{"formula": "Hf3Co8Cu(10-14) slab", "sg": "R3m, No. 160", "xc": "r²SCAN", "γ_surf [J/m²]": 2.49}